Computed values

In experiments on ZrF4 (C2/c), the cohesive energy is 5.85 eV per atom (heats of formation). In experiments on ZrF4 (monoclinic, C2/c), the density is 4.6 g/cm³ (single crystal). When ZrF4 in P21/c is calculated with r2SCAN, the mass per unit volume is 4.62 g/cm³, the E_compound − E_competing phases is -1166 meV atom⁻¹ and the cohesive energy per atom is 5.89 eV per atom. We ran r²SCAN+rVV10 on SnSeS in P21/c, no. 14 and found that its mass per unit volume is 4.38 g/cm³, its E_compound − E_competing phases is 99 meV atom⁻¹ and its cohesive energy per atom is 3.47 eV per atom.